Calculated properties

Compound, System, Method, Remark, ω_harm (intensity-weighted mean) [1/cm]
α-cristobalite SiO2(101) with 4.9 single silanols per nm², "band of the bend of OH bonded to Si (the lower in wavenumber of 2 such; 3 modes per cell) at the reacting site after the step In-O-H* + HfCl4 → In-O-HfCl3* + HCl (earlier: InMe3 binds at O-H and loses Me as CH4, then H2O replaces the grafted group's Me with OH, releasing CH4 (twice)), 1.6 nm² cell", r2SCAN+rVV10, such values missed their lab check in r2SCAN+rVV10; the product may have lower forms, 870